{"compound": "Ru", "space_group": "#194", "system": "interstitial N paired with Ta substituting for Ru, supercell of 96 sites, pair distance 3.63 Å, 2 shared host neighbours, N with 6 neighbouring Ru", "method": "r2SCAN", "change in relaxation volume upon pair formation [Å³]": 0.0, "maximum host-atom displacement [Å]": 0.14, "partial charge on tantalum from Bader analysis [e]": 1.36, "shortest Ta-Ru interatomic distance [Å]": 2.66, "off-center displacement of Ta [Å]": 0.02, "partial charge on nitrogen from Bader analysis [e]": -1.09}